{"formula": "ZnCr2Te4", "sg": "Fd-3m", "case": "600 K", "xc": "r2SCAN+rVV10", "frequency below which heat is carried (50%) [cm-1]": 38, "frequency below which heat is carried (90%) [cm-1]": 78}
{"formula": "Zn(NH3)CO3", "sg": "Pna21", "case": "electron transport", "xc": "r2SCAN with spin–orbit coupling", "Seebeck coefficient at 300 K (doping 1e+18 per cm³) [μV/K]": -431, "Seebeck coefficient at 300 K (doping 1e+19 per cm³) [μV/K]": -238, "Seebeck coefficient at 300 K (doping 1e+20 per cm³) [μV/K]": -82}
{"formula": "NiGeTeO6", "sg": "P-31c", "case": "600 K", "xc": "r2SCAN+U", "median free path (heat carriers) [nm]": 24, "median speed (heat carriers) [km/s]": 3.5, "median lifetime (heat carriers) [ps]": 6.0}
{"formula": "cubic NaClO3", "xc": "r²SCAN", "remark": "signs depend on the cell's orientation", "piezoelectric strain coefficient (d14) [pC/N]": -0.4, "experiment": "piezoelectric coefficient d14 = 2.03 pC/N (single crystal)"}
{"formula": "orthorhombic perovskite KCaF3", "xc": "r²SCAN", "rms displacement along one axis at 0 K (K) [Å]": 0.065, "rms displacement along one axis at 0 K (Ca) [Å]": 0.048, "rms displacement along one axis at 0 K (F) [Å]": 0.075}
{"formula": "Sc3MgZn4", "sg": "I4/mmm", "xc": "r²SCAN", "highest phonon energy [meV]": 33}
{"formula": "CdSbS2Br", "sg": "C2/m", "case": "electron transport", "xc": "r2SCAN with spin–orbit coupling", "Seebeck coefficient at 600 K (doping 1e+18 per cm³) [μV/K]": -614, "Seebeck coefficient at 600 K (doping 1e+19 per cm³) [μV/K]": -416, "Seebeck coefficient at 600 K (doping 1e+20 per cm³) [μV/K]": -222, "Seebeck coefficient at 600 K (doping 1e+21 per cm³) [μV/K]": -33}
{"formula": "Ca4PNSe", "sg": "Cmcm", "xc": "r2SCAN with spin–orbit coupling", "undoped conductivity over relaxation time (600 K) [×10¹⁸ per Ω m s]": 5.9e-05, "undoped conductivity over relaxation time (900 K) [×10¹⁸ per Ω m s]": 0.0046}